reaction Mo(CH2CHCH2)Cp(CO)2* → Mo(CH2CHCH2)Cp(CO)* + CO* on Mo(110) precovered with 4.6 H per nm², in-plane cell area 1.75 nm² | r2SCAN+rVV10//rev-vdW-DF2 (remark: the same calculation in rev-vdW-DF2 missed its lab check on clean surfaces' barriers) | transition-state energy referenced to the vapour-phase reactant: -5.42 eV | ΔΔE_TS (covered − clean, each vs. gas phase): -0.09 eV